compound	symmetry	system	method	result
C3N2H4I	C2/m	sheet, 2 layers	r2SCAN+D4	effective mass of electrons 5.65 m_0
NiSi	-	(001) film, about 11 Å thick	DFT-LDA	average DOS within approximately ±0.2 eV of the Fermi level 0.369 states/eV per atom